DFT results

Formula, Space group, Case, Method, Result, experiment
Zr2HfSiO8, "C2/m, #12", -2% uniaxial strain parallel to [100], GGA-PBEsol, first-shell O bond distance (max.) 2.114 Å; mean strain normal to the load axis 0.670 %, -
ordered Zr0.25Hf0.75N, "Cmmm, #65", -, GGA-PBEsol, DOS within ~0.2 eV of EF 0.305 states/eV per atom, -
stishovite (SiO2), -, -, rigid-ion Morse (force field), bulk modulus B 297 GPa, "bulk modulus 305 GPa (stishovite, adiabatic)"
CuNiHf2, "Amm2, #38", -, SevenNet-0 (machine-learned potential), cell volume per atom 16.7 A^3/atom, -